r²SCAN gives CaNiO2 (R-3m, No. 166) an E_form of -2.13 eV/atom.